Computed values

| Crystal | System | Theory | Result |
|---|---|---|---|
| moncheite (PtTe₂) | - | LDA (VWN) | density of states within about 0.2 eV of the Fermi level 0.422 states/eV per atom; mean Fermi velocity 5.935 10⁵ m/s |
| GaSbTe₃ | two-dimensional (2D) nanosheet | DFT (PBEsol) | density of states within about 0.2 eV of the Fermi level 0.412 states/eV per atom |